DFT results

With one-shot HSE06 on r2SCAN+rVV10 orbitals and geometries, we obtain for a free-standing (111) film of 5 cation layers cut from non-polar orthorhombic (Pbcn) HfO2 (indexed on a 4.9 × 5.7 × 5.2 Å cell, at -1.5% biaxial strain, bare) (remark: not checked against measurements; it may have no barrier to the lower form; only metastable; the k-mesh can miss a band edge) a depth of the bulk conduction band minimum below the higher of the two surface vacuum levels of 1.79 eV and an EA (bulk band edge, lower-vacuum-level surface) of 1.65 eV.
With one-shot HSE06 on r2SCAN+rVV10 orbitals and geometries, we obtain for a freestanding anatase-phase (I41/amd) TiO2 nanosheet with (100) faces and 8 cation layers (2×1 supercell, 3 × (O adsorbed as peroxide) per 72 Å² cell on each surface) (remark: not checked against measurements; one-shot gaps come out too wide in this compound; the k-mesh can miss a band edge) an electron affinity from the bulk CBM, averaged over both surfaces of 4.29 eV.